| Compound | System | Functional | Remark | Result |
|---|---|---|---|---|
| Ga–As oxidation by Cl₂(aq) in GaAs modeled as the Ga(OH)₂(H₂O)-AsH₂ cluster | 3 additional explicit water molecules, 1 M etchant, stepwise oxidation | r2SCAN-D4/SMD//B3LYP-D4 | this method missed its lab check; rough, as its top isn't a saddle; the metal has fewer neighbors than in many solids, so may react far more easily than its film; the metal may hold too few waters; ωB97M-V's barriers on metals are below measured ones | ΔG‡ at 25 °C (maximum rise in G from the reactants or any prior minimum) 20.3 kJ/mol; log10 of the reaction rate per bond in 1/s from the Eyring equation at 25 °C with 1 M etchant 9.2 |
| Si–N bond cleavage by HF₂⁻ at SiF₂-NH in the SiF₂NH(SiH₂NH) ring (silicon nitride cluster model) in aqueous solution | microsolvated by 3 extra waters, 1 mol/L etchant, associative route, not the most favorable path found | ωB97M-V/SMD//B3LYP-D4 | this method missed its lab check; ωB97M-V's Si-N barriers are far below those from measured etch rates | ΔG‡ at 25 °C (maximum rise in G from the reactants or any prior minimum) 26.5 kJ/mol |
| In–As bond cleavage in In(OH)₂(H₂O)-AsH₂ (a cluster model of InAs) by HF in aqueous solution | 1 M etchant, 2 extra explicit solvent waters, competing path to the lowest found, bond from metal to incoming group forms first | r2SCAN-D4/SMD//B3LYP-D4 | this method missed its lab check; rough, as a constrained structure stands in for a saddle; the metal has fewer neighbors than in many solids, so may react far more easily than its film; the metal may hold too few waters; ωB97M-V's barriers on metals are below measured ones | ΔG‡ at 25 °C (maximum rise in G from the reactants or any prior minimum) 94.3 kJ/mol |
| the aqueous cleavage of the Si-O bond of Si(OH)2F-OSi(OH)3 (a cluster model of SiO2) by H3PO4 | no further explicit waters, etchant at 1 mol/L, an alternative to the lowest path found, associative path | ωB97M-V/C-PCM//B3LYP-D4 | this method missed its lab check | ΔG‡ at 25 °C (maximum rise in G from the reactants or any prior minimum) 65.1 kJ/mol |
| cleavage of the Sc–O bond by H₂O₂ (O–O bond retained) in water for the ScCl₂(H₂O)-OSc(OH)₂(H₂O) cluster model of Sc₂O₃ | 1 M etchant, 3 extra explicit solvent waters, competing path to the lowest found, bond from metal to incoming group forms first | r2SCAN-D4/SMD//B3LYP-D4 | this method missed its lab check; the metal has fewer neighbors than in many solids, so may react far more easily than its film; the metal may hold too few waters; ωB97M-V's barriers on metals are below measured ones; forms with a further bridge, which can be much lower, were left out | ΔG‡ at 25 °C (maximum rise in G from the reactants or any prior minimum) 41.6 kJ/mol |
| aqueous cleavage of the Si-N bond of SiCl(OH)2-NHSiH3 (a cluster model of nitride with leftover Cl) by H2F3⁻ | associative pathway, 3 additional explicit waters, etchant concentration 1 mol/L | ωB97M-V/SMD//B3LYP-D4 | this method missed its lab check; ωB97M-V's Si-N barriers are far below those from measured etch rates | ΔG‡ at 25 °C (maximum rise in G from the reactants or any prior minimum) 33.5 kJ/mol; log10 of the reaction rate per bond in 1/s from the Eyring equation at 25 °C with 1 M etchant 6.9; Eyring log(k2/M⁻¹ s⁻¹) per bond at 25 °C and infinite dilution 6.9 |
| cleavage of the Ge–O bond by H₂O₂ (O–O bond retained) in water for the GeH(SiH₃)₂-OH cluster model of SiGe | microsolvated by 3 extra waters, 1 mol/L etchant, associative route, not the most favorable path found | ωB97M-V/C-PCM//B3LYP-D4 | this method missed its lab check | ΔG‡ at 25 °C (maximum rise in G from the reactants or any prior minimum) 99.5 kJ/mol |
| the aqueous cleavage of the Si-N bond of SiF3-NHSiH3 (a cluster model of silicon nitride) by OH⁻ | 2 further explicit waters, etchant at 1 mol/L, associative path | DLPNO-CCSD(T)/CBS//B3LYP-D4 plus ωB97M-V/SMD solvation | this method missed its lab check; ωB97M-V's Si-N barriers are far below those from measured etch rates | ΔG‡ at 25 °C (maximum rise in G from the reactants or any prior minimum) 64.4 kJ/mol; log10 of the reaction rate per bond in 1/s from the Eyring equation at 25 °C with 1 M etchant 1.5 |
| aqueous silicon oxynitride etch step in which water breaks the Si-N bond of the model cluster Si(OSiH₃)(NH₂)₂-NHSiH₃ with the help of NH₃ | associative pathway, 3 additional explicit waters, etchant concentration 1 mol/L | ωB97M-V/C-PCM//B3LYP-D4 | this method missed its lab check; probably overstates the barrier, as another protonated group would leave first; ωB97M-V's Si-N barriers are far below those from measured etch rates | ΔG‡ at 25 °C (maximum rise in G from the reactants or any prior minimum) 60.3 kJ/mol; log10 of the reaction rate per bond in 1/s from the Eyring equation at 25 °C with 1 M etchant 2.2 |
| the aqueous cleavage of the Si-H bond of Si(SiH3)F2-H (a cluster model of silicon) by acid hydrolysis with H3O⁺ | 3 further explicit waters, etchant at 1 mol/L, associative path | ωB97M-V/C-PCM//B3LYP-D4 | this method missed its lab check; probably too high, as the hydronium must stay beside the bond | ΔG‡ at 25 °C (maximum rise in G from the reactants or any prior minimum) 115.7 kJ/mol; log10 of the reaction rate per bond in 1/s from the Eyring equation at 25 °C with 1 M etchant -7.5 |
| hydrolysis of the Hf–O bond in the HfO₂ cluster model Hf(OH)F₂-OHf(OH)₃ by H2O in aqueous solution | hydrolysis in pure H₂O, 3 explicit waters in addition to the reactants | LC-ωPBE-D3(BJ)/SMD//B3LYP-D4 | this method missed its lab check; the metal has fewer neighbors than in many solids, so may react far more easily than its film; the metal may hold too few waters; ωB97M-V's barriers on metals are below measured ones; forms with a further bridge, which can be much lower, were left out | ΔG‡ at 25 °C (maximum rise in G from the reactants or any prior minimum) 62.1 kJ/mol; log10 of the pseudo-first-order Eyring rate constant per bond in s⁻¹ at 25 °C in pure water 1.9 |
| aqueous-phase rupture of the Si–N linkage in Si(CH₃)(NH₂)₂-NHSiH₃, a cluster mimicking SiCN, by OH⁻ in the presence of N(CH₃)₄⁺ | 3 additional explicit water molecules, 1 M preassociated etchant, associative pathway | ωB97M-V/C-PCM//B3LYP-D4 | this method missed its lab check; ωB97M-V's Si-N barriers are far below those from measured etch rates | ΔG‡ at 25 °C (maximum rise in G from the reactants or any prior minimum) 79.5 kJ/mol; log10 of the per-bond transition state theory rate in s⁻¹ at 25 °C with 1 M preformed etchant complex -1.1 |